DFT results

2H-CuAlO2 (temperature: 300, carriers: electrons, doping: 19) was studied in r2SCAN's bands with HSE06's correction to the gap (without spin-orbit coupling), where its calculated electronic band gap of the bands employed equals 3.49 eV.